DFT results

1. MoSeTe, sheet, two layers, turned 180°, Te over Mo: PBE+D3(BJ) a-axis lattice constant 3.383 Å, average distance from each atom to its closest neighbor 2.595 Å, z_max − z_min of the atomic positions 10.10 Å, distance between the centres of the two layers 6.603 Å
2. TiSe2, sheet, two layers, turned 180°, Se over a deeper Se: PBE+D3(BJ) a-axis lattice constant 3.475 Å, average distance from each atom to its closest neighbor 2.545 Å, z_max − z_min of the atomic positions 9.223 Å, distance between the centres of the two layers 6.084 Å
3. iron dibromide (FeBr2), 2D sheet, two monolayers stacked with a 180° twist, bromine above bromine: rev-vdW-DF2 a-axis lattice constant 3.667 Å, average distance from each atom to its closest neighbor 2.601 Å, z_max − z_min of the atomic positions 9.786 Å, distance between the centres of the two layers 6.762 Å
4. Al5 W1 (P6_322, #182): PBEsol a-axis lattice constant 4.881 Å, lattice constant c 8.836 Å, crystal density 5.806 g/cc, average distance from each atom to its closest neighbor 2.740 Å, average distance from W to its 12 nearest neighbors 2.777 Å [observed: Al5 W1 (P63): density = 5.742 g/cm³ (X-ray)]
5. O4 Ti1 V1 (Pnc2, #30): r2SCAN a-axis lattice constant 4.846 Å, unit-cell edge length b 4.502 Å, lattice constant c 5.479 Å, crystal density 4.524 g/cc, average distance from each atom to its closest neighbor 1.875 Å, average distance from Ti to its 6 nearest neighbors 1.971 Å
6. NbS2, sheet, two layers, parallel, S over S: PBE+D3(BJ) a-axis lattice constant 3.305 Å, average distance from each atom to its closest neighbor 2.466 Å, z_max − z_min of the atomic positions 9.494 Å, distance between the centres of the two layers 6.356 Å
7. tin(IV) oxide (SnO2), 2D sheet, bilayer, parallel stacking, O above subsurface O: PBE+D3(BJ) a-axis lattice constant 3.215 Å, average distance from each atom to its closest neighbor 2.116 Å, z_max − z_min of the atomic positions 6.681 Å, distance between the centres of the two layers 4.650 Å
8. Ga1 In1 Se1 Te1, 2D sheet: PBE+D3(BJ) a-axis lattice constant 4.046 Å, average distance from each atom to its closest neighbor 2.643 Å, z_max − z_min of the atomic positions 5.199 Å
9. tungsten(IV) telluride (WTe2), 2D sheet, bilayer, parallel stacking, Te above a hollow site: rev-vdW-DF2 a-axis lattice constant 3.550 Å, average distance from each atom to its closest neighbor 2.742 Å, z_max − z_min of the atomic positions 10.76 Å, distance between the centres of the two layers 7.114 Å
10. zirconium(I) chloride (ZrCl), 2D sheet: PBE+D3(BJ) a-axis lattice constant 3.396 Å, average distance from each atom to its closest neighbor 2.625 Å, z_max − z_min of the atomic positions 5.867 Å
11. MgPtHgSi (P63mc): PBE a-axis lattice constant 4.322 Å, lattice constant c 9.045 Å, crystal density 10.17 g/cc, average distance from each atom to its closest neighbor 2.687 Å, average distance from Hg to its 11 nearest neighbors 2.943 Å
12. ordered NiSi0.75Ge0.25 (Pm, #6): PBE a-axis lattice constant 5.256 Å, unit-cell edge length b 3.369 Å, lattice constant c 5.695 Å, crystal density 6.450 g/cc, average distance from each atom to its closest neighbor 2.304 Å, lattice angle β of the conventional cell 90.06 degrees